When Na adatom on free-standing 1H-MoSe2 monolayer with a MoSe_6 vacancy, one Mo removed with all six nearest Se is calculated with HSE06+rVV10 on r2SCAN+rVV10 geometries (remark: the same calculation in r2SCAN+rVV10 missed its lab check; the empty opening is metastable), the binding energy (at its deepest site, against the free atom, positive if bound) is 2.80 eV, the energy relative to the free atom (at the transition state for passing through) is -2.51 eV, the energy relative to an adatom on the pristine sheet (at its deepest site) is -1.64 eV and the energy relative to an adatom on the pristine sheet (at the transition state for passing through) is -1.35 eV. We ran RPBE on rescaled r2SCAN geometries on the substitutional-interstitial Al-H pair (Al on the Mo site) in molybdenum (Im-3m, no. 229) (108-site supercell, 3.62 Å apart, sharing 1 host neighbour, H beside 4 Mo) (remark: not checked against measurements) and found that its binding energy (positive if they attract) is 0.041 eV. We ran PBEsol on rescaled r2SCAN geometries on the substitutional-interstitial Mn-H pair (Mn on the Ru site) in ruthenium (P63/mmc, no. 194) (96-site supercell, 1.91 Å apart, sharing 4 host neighbours, H beside 5 Ru) (remark: not checked against measurements; the functionals find different magnetic states) and found that its binding energy (positive if they attract) is 0.113 eV. We ran RPBE on rescaled r2SCAN geometries on the Cu-Ti complex formed by replacing two Al atoms with one Cu and one Ti in aluminum (Fm-3m, no. 225) (108-site supercell, 4.03 Å apart, on lattice sites 3.99 Å apart, sharing 4 host neighbours) (remark: the same calculation in r2SCAN missed its lab check on indium's pairs in Cu and Ag; may not be converged with the k-mesh) and found that its binding energy (positive if they attract) is 0.009 eV. When the substitutional-interstitial Cu-N pair (Cu on the Ir site) in iridium (Fm-3m, no. 225) (108-site supercell) is calculated with r²SCAN (remark: not checked against measurements), the binding energy (of the most stable configuration found, positive if they attract) is 0.257 eV. We ran RPBE on rescaled r2SCAN geometries on the substitutional-interstitial Ir-N pair (Ir on the Cu site) in copper (Fm-3m, no. 225) (108-site supercell) (remark: not checked against measurements; may not be converged with the k-mesh) and found that its binding energy (of the most stable configuration found, positive if they attract) is 0.054 eV. When the pair of substitutional Al on the Si site and off-centre substitutional N on the Ni site in nickel monosilicide (Pnma, no. 62) (MnP type structure, 96-site supercell, 1.90 Å apart, on lattice sites 2.26 Å apart, sharing 1 host neighbour, N beside 2 Si and 1 Ni) is calculated with RPBE on rescaled r2SCAN geometries (remark: not checked against measurements; may include binding to the vacancy beside N; the interaction reaches far, so further shells and periodic images may matter), the binding energy (positive if they attract) is 0.377 eV. When one Nb atom on free-standing pristine monolayer 1T-HfSe2 is calculated with r2SCAN+rVV10 (remark: this method missed its lab check; may not be converged), the binding energy (at its deepest site, against the free atom, positive if bound) is 4.06 eV, the energy relative to the free atom (at the transition state for passing through) is -1.84 eV, the energy relative to bulk Nb (at its deepest site) is 2.71 eV and the energy relative to bulk Nb (at the transition state for passing through) is 4.92 eV.